First-principles data

[PBE] NaVF6 (Fm-3m, cubic): net magnetic moment μ = 0.00 μ_B/atom
[HSEsol] Fr2NaSbCl6 (Fm-3m, cubic): net magnetic moment μ = 0.00 μ_B/atom
[PBE] MnCoP (P-62m, hexagonal): net magnetic moment μ = 1.01 μ_B/atom; vs experimental value: MnCoP (Pnma): saturation moment per atom = 1 μB (approximate)
[r2SCAN+U] Mn2TiRuO6 (P-1, triclinic) (remark: the magnetic order is undecided): net magnetic moment μ = 0.80 μ_B/atom
[r²SCAN] LuThPt2 (P-1): net magnetic moment μ = 0.00 μ_B/atom
[PBE] RbScO2 (P63/mmc): net magnetic moment μ = 0.00 μ_B/atom
[r2SCAN+rVV10] BaZnSi2Te6 (P1): net magnetic moment μ = 0.00 μ_B/atom
[HSEsol] SrCu2As4 (I4/mmm, tetragonal): net magnetic moment μ = 0.00 μ_B/atom
[r2SCAN+U] KNiO2 (C2/m, monoclinic) (remark: the magnetic order is undecided): net magnetic moment μ = 0.25 μ_B/atom
[r²SCAN] LiAg3F6 (R-3, rhombohedral) (remark: the magnetic order is undecided): net magnetic moment μ = 0.20 μ_B/atom
[r²SCAN] Ba2AuInO4 (P4/mmm, tetragonal): net magnetic moment μ = 0.00 μ_B/atom
[r2SCAN+rVV10] Cs2NaTcBr6 (Fm-3m, cubic) (remark: the magnetic order is undecided): net magnetic moment μ = 0.20 μ_B/atom
[r²SCAN] ThNiP (Immm, orthorhombic): net magnetic moment μ = 0.00 μ_B/atom
[r²SCAN] ZrRhB (P63/mmc, hexagonal): net magnetic moment μ = 0.00 μ_B/atom
[LDA] Zr6H7 (R3m, rhombohedral): net magnetic moment μ = 0.00 μ_B/atom
[r²SCAN] Cs4PdSn4 (P42/n, tetragonal): net magnetic moment μ = 0.00 μ_B/atom
[r²SCAN] Li3AlF6 (R-3): net magnetic moment μ = 0.00 μ_B/atom
[PBE] PbGeS3 (P21/c, monoclinic): net magnetic moment μ = 0.00 μ_B/atom
[rev-vdW-DF2] Ag2SeCl6 (R-3, rhombohedral): net magnetic moment μ = 0.00 μ_B/atom
[PBEsol] Sc6CoBi2 (P-62m, hexagonal): net magnetic moment μ = 0.00 μ_B/atom
[r2SCAN+rVV10] cadmium thiogallate (CdGa2S4): net magnetic moment μ = 0.00 μ_B/atom
[r²SCAN] Ac4Cu3IrO12 (P-1, triclinic): net magnetic moment μ = 0.10 μ_B/atom
[r²SCAN] NaLaSb (P4/nmm, tetragonal) (remark: the magnetic order is undecided): net magnetic moment μ = 0.00 μ_B/atom
[r2SCAN+rVV10] CsKCuSb (Cmcm, orthorhombic): net magnetic moment μ = 0.00 μ_B/atom